Calculated properties

[RPBE] Zn substituting for Ir at the Σ3 (111)[1-10] symmetric tilt grain boundary in IrAl with the CsCl structure, one impurity atom per 0.62 nm² (remark: not checked against measurements): segregation energy at the most stable site, relative to a substitutional site in bulk IrAl (negative = favorable segregation) = -1.12 eV